[HSE06 hybrid DFT] Ba3SrN4Cl2 (space group No. 1): heat of formation = -1.21 eV per atom
[HSE06 hybrid DFT] TiTaCu2 (space group No. 187): heat of formation = 0.28 eV per atom
[DFT-LDA] ZnIn3BiTe4 (space group No. 1): heat of formation = -0.26 eV per atom
[r2SCAN meta-GGA] MgCu2-type BaPt2: heat of formation = -0.86 eV per atom
[HSE06 hybrid DFT] LaYPtCu (space group No. 38): heat of formation = -0.78 eV per atom
[HSE06 hybrid DFT] Pd4CuIn (space group No. 156) (remark: doubtful: it includes the strain energy of another functional's geometry): heat of formation = -0.04 eV per atom
[PET-OMAD-S (machine-learned potential)] MgSn3S2Se2 (space group No. 166): heat of formation = -0.66 eV per atom
[r2SCAN meta-GGA] Hf4CO3 (space group No. 123): heat of formation = -1.96 eV per atom